r2SCAN on r2SCAN+rVV10 geometries gives the reaction Si-O + HCl → Si-Cl + H-O of one molecule with one Si-O bond in Zn<sub>2</sub>SiO<sub>4</sub> (amorphous) (at one 1.63 Å bond picked as typical, with the attacked Si bonded to 4 O, and the leaving O to 1 Si and 2 Zn at angles of 122° and 129° to the bond) (remark: the same calculation in r2SCAN+rVV10 missed its lab check on reaction energies; a learned potential made the glass; other bonds change too; the search is unsure in glasses with a metal; the molecule falls apart with no barrier) a Δ<sub>r</sub>E relative to the infinitely separated molecule and glass, negative if exoergic of 1.89 eV. DD-PBE0 on HSE06 geometries predicts that the N–N complex (N<sub>O</sub>–N<sub>O</sub>) in hafnium oxide (Pca2<sub>1</sub>) (charge +1, spin 1/2, on the O site with 3 Hf at a mean 2.10 Å and the O site with 3 Hf at a mean 2.10 Å, about C1 symmetry, nucleus: O with 4 Hf at 2.11 to 2.25 Å, 3.14 Å from the atom with the most spin) (remark: the electron may be partly the host's own) has an isotropic hyperfine interaction with the oxygen-17 nucleus of -3.79 MHz, an anisotropic ¹⁷O hyperfine coupling constant b (A∥ = a + 2b) of -1.50 MHz, a ¹⁷O quadrupolar coupling constant C<sub>Q</sub> of -0.92 MHz and a site spin magnetisation (Voronoi-cell integration) of 0.006 electrons. HSE06+D3(BJ) predicts that interstitial hydrogen near the interface between amorphous HfO<sub>2</sub> and monolayer WSe<sub>2</sub> (0.3 Å into the monolayer WSe2 from interface 1, bonded to 1 O at charge +1, bonded to 1 Hf at charge -1, Fermi level at the VBM of monolayer WSe2, against H2 molecules) (remark: one site in one model; not checked against measurements) has an E<sub>f</sub> (q = +1) of -1.45 eV and an E<sub>f</sub> (q = -1) of 1.73 eV. LC-ωPBE-D3(BJ)/SMD//B3LYP-D4 predicts that H<sub>3</sub>O⁺-driven hydrolytic Si–C bond breaking in aqueous solution for Si(OH)<sub>3</sub>–CH<sub>2</sub>F, a cluster model of an unexposed or plasma-treated low-k film (3 further explicit waters, etchant at 1 mol/L, associative path) (remark: this method missed its lab check; probably too high, as the hydronium must stay beside the bond) has a ΔG‡ at 25 °C (maximum rise in G from the reactants or any prior minimum) of 194.1 kJ/mol and a log10 k (Eyring, per bond, k in s⁻¹, 25 °C, 1 M etchant) of -21.2. RPBE on r2SCAN geometries gives Ir on Ru's site in RuAl (Pm-3m) (remark: not checked against measurements) a heat of solution of iridium (references: bulk Ir and bulk Ru) of -0.82 eV. r2SCAN molecular dynamics gives the recoil ejection of MoS from the surface of clean Mo(110) surface after addition of 4.8 S/nm² (kick along the outward normal to the group MoS as a whole with ligands that it shared with its neighbours, which has 10 Mo-Mo, 1 Mo-S and 2 S-Mo bonds to the surface and whose Mo lies 1.74 Å below the highest atom, 0.84 nm² cell at 0 K, one trajectory after a recoil of 11.47 eV) a normal kinetic energy of MoS at 13.99 fs of 9.73 eV, a normal kinetic energy of MoS at 27.81 fs of 7.67 eV, a normal kinetic energy of MoS at 42.6 fs of 6.08 eV, a normal kinetic energy of MoS at 59.45 fs of 4.81 eV, a normal kinetic energy of MoS at 79.73 fs of 3.59 eV and a normal kinetic energy of MoS at 105.84 fs of 2.42 eV. GGA-PBEsol gives Ti diffusion along the Σ5 (001) twist grain boundary in fcc Al (remark: the same calculation in r2SCAN missed its lab check; may depend on the cell's width) a diffusion barrier of the Ti_AlV_Al pair along [310] of 1.13 eV. r2SCAN+rVV10 predicts that ZrO<sub>2</sub>, orthorhombic Pbca, antipolar, V_O site fraction 1.56%, uncompensated (clamped to the polar phase's (111) plane at +2% biaxial strain, in its own lowest orientation, Zr32O63 cell) (remark: not checked against measurements) has a ΔE relative to the polar Pca2_1 film of -4.3 meV per formula unit. LAK on r2SCAN geometries predicts that a Ga atom (neighbours O at 1.81, 1.87 and 1.89 Å; H at 1.61 Å; nearest metal Zn at 3.01 Å; 1.61 Å from the defect) at an O vacancy holding one H (charge +1; as H on metal; the missing O was bonded to 2 In, 1 Ga and 1 Zn; nearest metals Ga at 2.1 Å, In at 2.2 Å, Zn at 2.3 Å, In at 2.9 Å and Ga at 3.5 Å) in a-InGaZnO (In:Ga:Zn = 2:3:1) (remark: such values missed their lab check; a learned potential made the glass) has a C_Q (e²qQ/h) of ⁷¹Ga of 21.5 MHz and an electric field gradient asymmetry parameter of 0.60. HSE predicts that a near-interface interstitial H atom in the pseudomorphic In<sub>0.5</sub>Ga<sub>0.5</sub>P-on-GaAs(001) stack (5.3 Å into the In0.5Ga0.5P from interface 1, bonded to 1 P at charge +1, bonded to 1 Ga at charge -1) (remark: one site in one model; a metastable level; its depth differs with its charge; this method missed its lab check; includes rebonding) has an E<sub>T</sub>,vert(0→-1) − E<sub>V</sub>(GaAs) of 1.47 eV, an energy gained by relaxing the defect in charge state -1 from the geometry of charge state 0 of 0.92 eV and a ΔQ between the relaxed geometries of charge states 0 and -1 of 7.0 amu^½ Å. PBEsol on r2SCAN+rVV10 geometries gives perovskite PbTiO3 with 6 Zr for Ti in 8 formula units (one quasi-random cell, stress-free, space group Cc, pseudocubic axes a ≤ b ≤ c) (remark: this method missed its lab check) an ε<sub>∞</sub>,aa of 6.53, a b-axis optical permittivity of 6.53 and an ε<sub>∞</sub> along c of 6.41. r²SCAN gives rhodium(311) (Fm-3m) (16.0 Å slab, relaxed in the 1×1 cell, cut between atomic planes 1.15 Å apart) (remark: r2SCAN probably overstates the clean faces' magnetism) a WF of 4.8 eV. When Rh (fcc, Fm-3m) is measured, the work function is 4.75 eV (polycrystal). GGA-PBEsol gives the [001]-oriented step edge on the (110) face of iridium (Fm-3m) (unreconstructed, one layer high, from the vicinal (210) surface with terraces 4.1 Å wide, for the Ir atom with 11 neighbours within 3.25 Å) a z − z<sub>bulk</sub> (z along the outward normal of the vicinal surface) of 0.04 Å, an average bond length change relative to bulk of -0.5 % and an ε<sub>d</sub> − E<sub>F</sub> (occupied states only) of -3.65 eV. r2SCAN with semicore states gives an In atom (bonded to 5 O at 2.04 to 2.20 Å) in amorphous In2O3 (defect-free, quenched sample 7) (remark: such values missed their lab check, which had only other elements; a learned potential made the glass) a ¹¹⁵In NQCC (C_Q) of 117 MHz. r²SCAN gives SnAu (P6<sub>3</sub>/mmc) (NiAs-type structure, in shear on (0001) along [2-1-10], other stresses relaxed) (remark: past the first instability in r2SCAN) a relative volume change at 17.5% shear strain of 2.1 %, a relative volume change at 21% shear strain of 3.0 %, a relative volume change at 22.4% shear strain of 3.5 %, a relative volume change at 24.5% shear strain of 4.1 % and a relative volume change at 28% shear strain of 5.5 %. r2SCAN on HSE06 geometries predicts that a vanadium substitutional on Si adjacent to a Cl substitutional on C in 4H-silicon carbide (P6<sub>3</sub>mc) (4H polytype, charge 0, spin 1, on the quasi-cubic site of C and the quasi-cubic site of Si, about Cs symmetry, nucleus: Si with 4 C at 1.85 to 1.93 Å, 2.7 Å from the atom with the most spin) (remark: the isotropic part lacks core polarization) has a Fermi-contact hyperfine coupling a for silicon-29 of -17.3 MHz and an anisotropic part b of the silicon-29 hyperfine interaction (where A∥ = a + 2b) of -0.73 MHz.